{"compound": "Cl at the asymmetric 61.9° grain boundary (1 -5 5)/(-7 -1 1) (Σ17) in fluorite CoSi2", "system": "lowest arrangement found, 3.96 solute atoms per nm²", "method": "r²SCAN", "remark": "not checked against measurements; the solute changed the boundary's structure; counted from an added atom in the bulk, though it's lower there on a host's site; a lower structure may exist", "segregation energy from an interstitial site in bulk CoSi2 (negative if bound) (mean per solute atom) [eV]": -2.56}